Within r2SCAN, orthorhombic NiHfP in #62 is found to have a mean Bader basin volume (Hf) of 12.8 Å³, a mean Bader basin volume (Ni) of 11.7 Å³ and a mean Bader basin volume (P) of 16.6 Å³.

triclinic Sr₂P₂S₆·10H₂O in #2 was studied in r2SCAN+rVV10, where its mean Bader basin volume (Sr) equals 17.2 Å³, its mean Bader basin volume (H) equals 2.1 Å³, its mean Bader basin volume (P) equals 10.8 Å³, its mean Bader basin volume (O) equals 17.9 Å³ and its mean Bader basin volume (S) equals 30.6 Å³.

Within r2SCAN, monoclinic Bi₆HfO₁₆P₂ in #5 is found to have a mean Bader basin volume (Bi) of 18.9 Å³, a mean Bader basin volume (Hf) of 9.9 Å³, a mean Bader basin volume (P) of 2.9 Å³ and a mean Bader basin volume (O) of 14.2 Å³.

Within r2SCAN, hexagonal SnHfAs₂ in #187 is found to have a mean Bader basin volume (Hf) of 14.6 Å³, a mean Bader basin volume (Sn) of 23.2 Å³ and a mean Bader basin volume (As) of 27.3 Å³.

tetragonal CaMnSe₂O₈ in #119 was studied in r2SCAN+U, where its mean Bader basin volume (Ca) equals 11.0 Å³, its mean Bader basin volume (Mn) equals 10.3 Å³, its mean Bader basin volume (Se) equals 8.0 Å³ and its mean Bader basin volume (O) equals 14.9 Å³.

Within r2SCAN, monoclinic Ru₂SrO₈ in #15 is found to have a mean Bader basin volume (Sr) of 17.8 Å³, a mean Bader basin volume (Ru) of 11.2 Å³ and a mean Bader basin volume (O) of 15.8 Å³.

Within r2SCAN, orthorhombic Al₁₀Fe₂Mg in #63 is found to have a mean Bader basin volume (Mg) of 6.5 Å³, a mean Bader basin volume (Fe) of 28.6 Å³ and a mean Bader basin volume (Al) of 13.4 Å³.

Within r2SCAN+rVV10, Ag2GeTe4 in I-42m is found to have a mean Bader basin volume (Ag) of 24.1 Å³, a mean Bader basin volume (Ge) of 20.6 Å³ and a mean Bader basin volume (Te) of 35.7 Å³.

Within r2SCAN, orthorhombic Zn₃Pt₄Ti in #51 is found to have a mean Bader basin volume (Ti) of 8.9 Å³, a mean Bader basin volume (Pt) of 19.0 Å³ and a mean Bader basin volume (Zn) of 10.4 Å³.

cubic Al₁₂Ta in #204 was studied in r2SCAN, where its mean Bader basin volume (Ta) equals 26.6 Å³ and its mean Bader basin volume (Al) equals 16.2 Å³.

Within r2SCAN, hexagonal Sc₂Ba₃TeO₉ in #186 is found to have a mean Bader basin volume (Ba) of 23.0 Å³, a mean Bader basin volume (Sc) of 8.3 Å³, a mean Bader basin volume (Te) of 8.3 Å³ and a mean Bader basin volume (O) of 13.9 Å³.

monoclinic RuGd₂NaO₆ in #14 was studied in r2SCAN, where its mean Bader basin volume (Na) equals 7.0 Å³, its mean Bader basin volume (Gd) equals 14.4 Å³, its mean Bader basin volume (Ru) equals 9.6 Å³ and its mean Bader basin volume (O) equals 13.1 Å³.

Within r2SCAN, orthorhombic lead(II) oxide (PbO) in #19 is found to have a mean Bader basin volume (Pb) of 24.4 Å³ and a mean Bader basin volume (O) of 15.2 Å³.

orthorhombic Sn₃Fe₂Mn in #65 was studied in r2SCAN, where its mean Bader basin volume (Mn) equals 12.7 Å³, its mean Bader basin volume (Fe) equals 13.5 Å³ and its mean Bader basin volume (Sn) equals 24.1 Å³.

Within r2SCAN, rhombohedral YLiS₂ in #166 is found to have a mean Bader basin volume (Li) of 4.0 Å³, a mean Bader basin volume (Y) of 14.1 Å³ and a mean Bader basin volume (S) of 31.8 Å³.

tetragonal Co₂USi₂ in #139 was studied in r2SCAN, where its mean Bader basin volume (U) equals 19.2 Å³, its mean Bader basin volume (Co) equals 13.1 Å³ and its mean Bader basin volume (Si) equals 14.3 Å³.